First-principles data

Calculations on TiIrCuZn (space group F-43m) with DFT (r2SCAN) yield a states at the Fermi level per eV per atom of its element (Ti 3d) of 1.18, a states at the Fermi level per eV per atom of its element (Ir 5d) of 0.40, a states at the Fermi level per eV per atom of its element (Cu 3d) of 0.19 and a states at the Fermi level per eV per atom of its element (Zn 3d) of 0.013.